{"compound": "(1 1 0) K2MgAu9 surface", "space_group": "Pmmm, #47", "method": "RPBE", "remark": "on the KAu side of (110)", "barrier to splitting gaseous O2 in RPBE [eV]": 0.00}